Simulation summary

Formula, System, Method, Remark, Quadrupole coupling C_Q of ¹⁷O [MHz]
amorphous In-Zn oxide (In:Zn = 5:1), "O atom (bonded to 2 In and 2 Zn at 1.97 to 2.16 Å), defect-free, quenched sample 4", LAK on r2SCAN geometries, such values missed their lab check; a learned potential made the glass, -1.37
non-crystalline In–Ga–Zn oxide with [In]:[Ga]:[Zn] = 2:3:1, "O atom (bonded to 3 Ga; 2.54 Å from the defect) at interstitial H (charge +1; as a hydroxyl; nearest metals Ga at 2.4 Å, Ga at 2.5 Å, In at 2.7 Å, Ga at 2.9 Å and Ga at 3.0 Å)", LAK on r2SCAN geometries, "such values missed their lab check; a learned potential made the glass; the sign means little, as η is near 1", 3.81